{"formula": "tricobalt boride", "sg": "Pnma", "expt.": "band gap 0 eV (a metal, no gap)", "xc": "r²SCAN", "theoretical bandgap [eV]": 0.0}
{"formula": "CuGaSn", "sg": "R-3m", "xc": "r²SCAN", "mean net atomic charge of Cu from Bader analysis [e]": -0.38, "mean net atomic charge of Ga from Bader analysis [e]": 0.19, "mean net atomic charge of Sn from Bader analysis [e]": 0.19}
{"formula": "Cs2NbI2Cl4", "sg": "I4/mmm", "xc": "r2SCAN+rVV10", "volume magnetization μ0M [T]": 0.038}
{"formula": "CuAu4Ga", "sg": "Cmmm", "xc": "r²SCAN", "Au–Ga nearest-neighbor distance [Å]": 2.68, "Cu–Au nearest-neighbor distance [Å]": 2.68}
{"formula": "Ba3In7Sn4", "sg": "C2/m", "xc": "r²SCAN", "In–Sn nearest-neighbor distance [Å]": 2.99, "Ba–In nearest-neighbor distance [Å]": 3.60, "Ba–Sn nearest-neighbor distance [Å]": 3.67}
{"formula": "La2Al", "sg": "P-62m", "xc": "r²SCAN", "average Bader volume of La [Å^3]": 29.9, "average Bader volume of Al [Å^3]": 36.9}
{"formula": "ErCr2Si2", "sg": "I4/mmm", "xc": "r²SCAN", "shear modulus [GPa]": 69.9, "tensile modulus [GPa]": 171, "Poisson's ratio": 0.23, "density [g/cc]": 6.55, "K [GPa]": 104, "universal anisotropy index A^U": 0.54}
{"formula": "K2WF6", "sg": "P4_2/mnm", "xc": "r2SCAN+U", "volume magnetization μ0M [T]": 0.14}
{"formula": "KTl2NdI6", "sg": "R3", "xc": "r2SCAN+rVV10", "cell volume per atom [Å³ per atom]": 46}
{"formula": "Sc2PtGa2", "sg": "P4/mbm", "xc": "r²SCAN", "abs(CQ) for Ga [MHz]": 9.78, "highest zero-field quadrupole resonance frequency of the Ga nuclei [MHz]": 5.34}
{"formula": "CHAgO2", "sg": "Pccn", "xc": "r2SCAN+rVV10", "Ag 4d orbital occupancy per atom": 9.9, "VBM-referenced center of mass of the occupied Ag 4d partial DOS [eV]": -2.13, "H 1s orbital occupancy per atom": 0.8, "VBM-referenced center of mass of the occupied H 1s partial DOS [eV]": -7.12, "C 2p orbital occupancy per atom": 2.0, "VBM-referenced center of mass of the occupied C 2p partial DOS [eV]": -7.45}
{"formula": "BaNiGe3", "sg": "Cmcm", "xc": "r²SCAN", "Ni–Ge nearest-neighbor distance [Å]": 2.41, "Ba–Ge nearest-neighbor distance [Å]": 3.34}
{"formula": "YSc2Ir", "sg": "Pnma", "xc": "r²SCAN", "mean net atomic charge of Y from Bader analysis [e]": 1.21, "mean net atomic charge of Sc from Bader analysis [e]": 1.07, "mean net atomic charge of Ir from Bader analysis [e]": -3.36}
{"formula": "Re4O9Cl8", "sg": "P-1", "xc": "r2SCAN+rVV10", "electron DOS mass mde [m0]": 12, "conduction-band effective DOS at 300 K [cm⁻³]": 1e+21, "splitting between the lowest and second-lowest conduction bands [eV]": 0.08, "mh* (DOS) [m0]": 22, "valence-band effective DOS at 300 K [cm⁻³]": 2.5e+21, "energy separation between the two highest valence bands [eV]": 1.28}
{"formula": "BiMg2O2(AsO4)", "sg": "Cmcm", "xc": "r²SCAN", "principal EFG component Vzz at the Bi site [×10²¹ V/m²]": -39.1, "Bi-site field-gradient asymmetry parameter": 0.24, "abs(CQ) for Bi [MHz]": 399, "highest zero-field quadrupole resonance frequency of the Bi nuclei [MHz]": 66.1, "principal EFG component Vzz at the Mg site [×10²¹ V/m²]": 1.33, "Mg-site field-gradient asymmetry parameter": 0.48}
{"formula": "Cu8Ga2Si", "sg": "C2/m", "xc": "r²SCAN", "imaginary part of the dielectric constant due to interband transitions at 3 eV": 10, "imaginary part of the dielectric constant due to interband transitions at 5 eV": 7.5}